Simulation summary

ωB97X-D3(BJ) run on gaseous SiF3(OPh)⁻, doublet, anion of: trifluoro(phenoxy)silane (remark: the ion is at best metastable) finished: maximum F-Si-O angle = 167 degrees